Simulation summary

Within r2SCAN+rVV10, AuBr(001) covered by AuSn4(010) (remark: this method failed a lab check: work of separation) is found to have a work of interfacial separation of 0.276 J/m^2. Within r2SCAN+rVV10, Cu2CdSnTe4(101) covered by Al(111), lattice match 4 is found to have a minimum interfacial distance of 2.71 angstrom and an interface dipole of -0.547 eV. Within r2SCAN+rVV10, Fm-3m Au(111) on Fm-3m KH(100) is found to have a minimum interfacial distance of 1.65 angstrom and an interface dipole of 2.74 eV. the SrCl2(110)/BeSiN2(010) interface was studied in r2SCAN+rVV10 with HSE06 band edges, where its ΔEv (SrCl2 relative to BeSiN2) equals -0.933 eV and its ΔEc (SrCl2 relative to BeSiN2) equals -0.789 eV. Pm-3m BaNbO3(100) on Fd-3m ZnRh2O4(100) was studied in r2SCAN+rVV10, where its minimum interfacial distance equals 1.89 angstrom and its interface dipole equals -1.91 eV. Within HSE06 with spin–orbit coupling, the Sn0.125Ge0.875/Si0.03125Ge0.84375Sn0.125 interface, strained to Ge (001) is found to have a ΔEc (Si0.03125Ge0.84375Sn0.125 relative to Sn0.125Ge0.875) of 0.0290 eV, a ΔEv (Sn0.125Ge0.875 relative to Si0.03125Ge0.84375Sn0.125) of 0.0240 eV and a theoretical band gap Eg of Si0.03125Ge0.84375Sn0.125 of 0.436 eV. SrZn2P2(0001) covered by Pt(111) was studied in r2SCAN+rVV10, where its minimum interfacial distance equals 2.38 angstrom and its interface dipole equals 1.50 eV. Within r2SCAN+rVV10, Fm-3m TiN(100) on P63/mmc SrIn2P2(0001) (remark: this method failed a lab check: work of separation) is found to have a work of interfacial separation of 1.25 J/m^2. Within r2SCAN, HfRhZn in Cmcm is found to have a total magnetic moment per atom of 0.00 Bohr magnetons per atom. F-43m GaSb(100) on F-43m YNiSb(100), fit 3 was studied in r2SCAN+rVV10, where its work of interfacial separation equals 1.91 J/m^2, its minimum interfacial distance equals 2.58 angstrom and its interface dipole equals 0.850 eV. the SrTiO3(100)/cubic C(100) interface was studied in r2SCAN+rVV10 with HSE06 band edges, where its ΔEv (SrTiO3 relative to C) equals -1.73 eV and its ΔEc (SrTiO3 relative to C) equals -3.70 eV. a W0.5Mo0.5S2/ZrSeS van der Waals heterostructure was studied in HSE06 with r2SCAN's spin-orbit shift, where its theoretical band gap Eg of ZrSeS equals 1.38 eV and its theoretical band gap Eg of W0.5Mo0.5S2 equals 2.05 eV. LaCuOS(001) covered by NiTe2(0001) was studied in r2SCAN+rVV10, where its minimum interfacial distance equals 2.48 angstrom and its interface dipole equals 0.328 eV. PtSi(011) covered by Ni2Si(100) was studied in r2SCAN+rVV10, where its work of interfacial separation equals 3.11 J/m^2, its minimum interfacial distance equals 2.20 angstrom and its junction contact potential equals -0.436 eV. C2/c Nb2O5(100) on Cmc21 Mg2PN3(100) was studied in r2SCAN+rVV10, where its work of interfacial separation equals 2.33 J/m^2, its minimum interfacial distance equals 2.00 angstrom and its interface dipole equals 2.51 eV. Within r2SCAN+rVV10, monolayer WSi2N4 on Bi(01-12) is found to have an unrelaxed work of separation W_sep of 0.294 J/m^2, an interlayer distance of 3.70 angstrom, a contact work function of 4.19 eV and a change in E_vac after adding the 2D layer of -0.304 eV.